According to MACE-MPA-0 (machine-learned potential), Al2CdO4 (space group R3m) has a Hill shear modulus of 43.70 GPa, a Young's modulus (Voigt–Reuss–Hill average) of 118.8 GPa, a C11 of 245.5 GPa, a C12 of 139.5 GPa, a C13 of 54.90 GPa and a C33 of 279.2 GPa.
According to SevenNet-l3i5 (machine-learned potential), K2CuPCl6 (space group Fm-3m) has a Hill shear modulus of 4.72 GPa, a Young's modulus (Voigt–Reuss–Hill average) of 13.49 GPa, a C11 of 31.62 GPa, a C12 of 31.13 GPa, a C44 of 14.57 GPa and a Voigt-Reuss-Hill Poisson ratio ν_VRH of 0.428.
At the EAM (force field) level, Pd2Pt3 (space group R-3m) shows a Hill shear modulus of 63.86 GPa, a Young's modulus (Voigt–Reuss–Hill average) of 177.6 GPa, a C11 of 378.2 GPa, a C12 of 232.7 GPa, a C13 of 212.7 GPa and a C33 of 356.6 GPa.
According to SevenNet-0 (machine-learned potential), F2In2MgN2 (space group F-43m) has a Hill shear modulus of 24.25 GPa, a Young's modulus (Voigt–Reuss–Hill average) of 65.97 GPa, a C11 of 99.44 GPa, a C12 of 68.42 GPa, a C44 of 32.72 GPa and a Voigt-Reuss-Hill Poisson ratio ν_VRH of 0.360.
At the PET-OMAD-S (machine-learned potential) level, Ga4PSb3 (space group P-43m) (lattice fixed to that of In4Sb3P) shows a Hill shear modulus of 23.25 GPa, a Young's modulus (Voigt–Reuss–Hill average) of 50.16 GPa, a C11 of 44.75 GPa, a C12 of 7.39 GPa, a C44 of 26.91 GPa and a Voigt-Reuss-Hill Poisson ratio ν_VRH of 0.079.
According to MACE-MPA-0 (machine-learned potential), Ge6Mn3Nb3Y (space group P6mm) has a Hill shear modulus of 76.54 GPa, a Young's modulus (Voigt–Reuss–Hill average) of 191.9 GPa, a C11 of 212.8 GPa, a C12 of 80.58 GPa, a C13 of 78.08 GPa and a C33 of 275.3 GPa.
At the MACE-MPA-0+D3(BJ) (machine-learned potential) level, Al3InO6 (space group R3) shows a Hill shear modulus of 114.8 GPa, a Young's modulus (Voigt–Reuss–Hill average) of 291.8 GPa, a C11 of 401.4 GPa, a C12 of 160.9 GPa, a C13 of 113.1 GPa and a C33 of 344.7 GPa.
At the GGA-PBEsol level, cubic Si2Sr shows a Hill shear modulus of 31.88 GPa, a Young's modulus (Voigt–Reuss–Hill average) of 81.87 GPa, a relative energy E_rel (reference: P4332 structure) of 0.00 meV/atom, a Voigt-Reuss-Hill Poisson ratio ν_VRH of 0.284, a v_L (polycrystal) of 5.504 km/s and an aggregate shear-wave velocity V_S of 3.022 km/s.
At the PET-OMAD-S (machine-learned potential) level, NbTa2CN2 (space group P-6m2) shows a Hill shear modulus of 174.2 GPa, a Young's modulus (Voigt–Reuss–Hill average) of 436.5 GPa, a C11 of 500.1 GPa, a C12 of 167.9 GPa, a C13 of 169.0 GPa and a C33 of 660.9 GPa.
According to GGA-PBEsol, AlInO3 (space group R32) has a Hill shear modulus of 90.13 GPa, a Young's modulus (Voigt–Reuss–Hill average) of 235.2 GPa, a C11 of 355.2 GPa, a C12 of 169.8 GPa and a C13 of 121.2 GPa.
At the SevenNet-0 (machine-learned potential) level, AlC2N (space group P2221) shows a Hill shear modulus of 96.28 GPa, a Young's modulus (Voigt–Reuss–Hill average) of 258.9 GPa, a Voigt-Reuss-Hill Poisson ratio ν_VRH of 0.344, a Vickers hardness (empirical model) of 14.54 GPa, a v_L (polycrystal) of 11.09 km/s and an aggregate shear-wave velocity V_S of 5.401 km/s.
At the PET-OMat-S (machine-learned potential) level, Fe2Co3Ni3 (space group Pmmm) shows a Hill shear modulus of 87.48 GPa and a Young's modulus (Voigt–Reuss–Hill average) of 226.1 GPa.
According to PET-OMat-S (machine-learned potential), CoFe2Pt (space group Pmm2) has a Hill shear modulus of 68.90 GPa, a Young's modulus (Voigt–Reuss–Hill average) of 177.1 GPa, a Voigt-Reuss-Hill Poisson ratio ν_VRH of 0.285, a v_L (polycrystal) of 4.377 km/s, an aggregate shear-wave velocity V_S of 2.398 km/s and an elastic-constant Debye temperature T_D of 341.5 K.
At the PET-OMat-S (machine-learned potential) level, TiTaRuCu (space group P4mm) shows a Hill shear modulus of 70.59 GPa, a Young's modulus (Voigt–Reuss–Hill average) of 188.3 GPa, a C11 of 288.6 GPa, a C12 of 135.3 GPa, a C13 of 154.0 GPa and a C33 of 238.1 GPa.
At the PET-MAD-S 1.6 (machine-learned potential) level, K2O6SbTa (space group P4/mmm) shows a Hill shear modulus of 127.9 GPa, a Young's modulus (Voigt–Reuss–Hill average) of 309.1 GPa, a C11 of 400.5 GPa, a C12 of 64.39 GPa, a C13 of 64.46 GPa and a C33 of 403.9 GPa.
According to PET-OMat-S (machine-learned potential), GeSiTa2 (space group Pmmm) has a Hill shear modulus of 72.97 GPa, a Young's modulus (Voigt–Reuss–Hill average) of 190.6 GPa, a Voigt-Reuss-Hill Poisson ratio ν_VRH of 0.306, a v_L (polycrystal) of 4.733 km/s, an aggregate shear-wave velocity V_S of 2.502 km/s and an elastic-constant Debye temperature T_D of 327.2 K.